DFT results

Calculations on tetragonal F5 Na1 O1 Rb2 Zr1 (space group I4mm) with PBEsol yield a calculated bandgap energy of 5.18 eV.
Calculations on rhombohedral C2 Si1 Ti1 (space group R3m) (at 3 GPa) with r2SCAN yield a calculated bandgap energy of 1.55 eV.
Calculations on orthorhombic S1 Sc2 Se2 (space group Immm) (at 2 GPa) with HSE12 yield a calculated bandgap energy of 1.40 eV.
With HSE06, we obtain for tetragonal Cu2 Li1 Y3 (space group P4/mmm) (on the lattice of Y3PdCu2) a calculated bandgap energy of 0.00 eV.
Calculations on monoclinic Ag1 Au4 Ti1 (space group C2/m) (on the lattice of HfAu4Ag) with HSE06 yield a calculated bandgap energy of 0.00 eV.
With OFR2, we obtain for rhombohedral Li1 Lu1 O6 Si2 (space group R-3) a calculated bandgap energy of 4.68 eV.
With HISS+SOC, we obtain for TaPd2Al (space group P4/mmm) (+1% biaxial strain in the (001) plane) a calculated bandgap energy of 0.00 eV.
With PBEsol0+SOC, we obtain for LiSc2NbO6 (space group R3) (+3% biaxial strain in the (0001) plane) a calculated bandgap energy of 6.09 eV.